Mg₄In₃ (No. 176), (0001) face, 5.3 Å film by DFT (r2SCAN) => DOS near E_F (about ±0.2 eV) 0.524 states/eV per atom
Ti₂VSi₃ (No. 38) by DFT (r2SCAN) => DOS near E_F (about ±0.2 eV) 0.558 states/eV per atom
PtPd₈Sn₂ (No. 71), (001) face, 17.8 Å film by HISS => DOS near E_F (about ±0.2 eV) 0.342 states/eV per atom
Ti₂In₅, (100)-oriented slab, about 10 Å thick, with Ga for the outermost In by HSE12s => DOS near E_F (about ±0.2 eV) 0.421 states/eV per atom, spin polarization near E_F -5.86 %, highest spin moment of any atom 1.395 μB
LaRu2B2 (Fddd), (010) surface, 4.5 Å film by DFT-PBEsol => DOS near E_F (about ±0.2 eV) 0.679 states/eV per atom
ZrAu₂Ga (No. 225) by TASK (remark: doubtful) => DOS near E_F (about ±0.2 eV) 0.317 states/eV per atom
CoSi (P21/c), (100) surface, 7.6 Å film by DFT (LDA) => DOS near E_F (about ±0.2 eV) 0.481 states/eV per atom
Sc2Au2Zn3, (100) film, about 9 Å thick (on the ordered crystal's own axes) by DFT-PBEsol => DOS near E_F (about ±0.2 eV) 0.771 states/eV per atom
MgTi₂Ir₂, (101)-oriented slab, about 11 Å thick (on the ordered crystal's own axes), with Rh for the outermost Ir by DFT (LDA) => DOS near E_F (about ±0.2 eV) 0.785 states/eV per atom
PdAuBi6 (R-3), (11-20) surface, 10.5 Å film by DFT (LDA) => DOS near E_F (about ±0.2 eV) 0.448 states/eV per atom
Zr₂WSi₂ (No. 127) by OFR2 => DOS near E_F (about ±0.2 eV) 0.329 states/eV per atom
orthorhombic ruthenium diboride by DFT-PBEsol => DOS near E_F (about ±0.2 eV) 0.217 states/eV per atom